DFT results

With optB88-vdW//r²SCAN+rVV10, we obtain for the reaction [C2H2N3]* + MoO2Cl2 → Cl* + [C2H2N3]MoO2Cl* at a full inhibitor layer of 1,2,4-triazole (bound by triazole → C2H2N3* + ½ H2; 5.6 per nm²), less one molecule per cell, on bare (100) face of TiN (surface cell area 1.78 nm²) (remark: not checked against measurements) a saddle-point energy relative to the isolated reactants of -0.52 eV and a surface reaction barrier starting from the adsorbed state of 1.11 eV. Calculations on dissociative electron attachment to gas-phase GaH$_2$(NiPr$_2$) yielding GaH(NiPr$_2$)⁻ + H with ωB97M-V//ωB97X-D3(BJ) (remark: not checked against measurements) yield a thermochemical threshold at 0 K of 2.06 eV. Calculations on the reaction NH2* + toluidine → C7H8N* + NH3 (toluidine = p-toluidine) on a-Si$_3$N$_4$ with 4.3 NH$_2$/nm² and 4.3 NH/nm² (surface cell area 1.16 nm²) with optB88-vdW//r²SCAN+rVV10 (remark: not checked against measurements; its edge-sharing tetrahedra may be unusually reactive; one patch of a glass that a learned potential made; the slab has a lower form) yield a ΔE$_{rxn}$ (separated reactants → adsorbed products) of -0.87 eV, a reaction energy between isolated reactants and isolated products of -0.34 eV and an energy of desorption of the volatile product of 0.53 eV. Calculations on an unsupported 1.71-nm-thick nanosheet with (110) faces, made of NiSi$_2$ (Fm-3m) (9 monolayers, 300 K, transport along [001]) with RPBE on rescaled r²SCAN geometries (remark: not checked against measurements) yield a ballistic-limit G/W (chemical potential shift Δμ = -0.2 eV) of 9.44 G₀/nm, a ballistic-limit G/W (chemical potential shift Δμ = -0.1 eV) of 10.7 G₀/nm, a ballistic-limit G/W (chemical potential shift Δμ = +0.1 eV) of 12.7 G₀/nm and a ballistic-limit G/W (chemical potential shift Δμ = +0.2 eV) of 13.3 G₀/nm.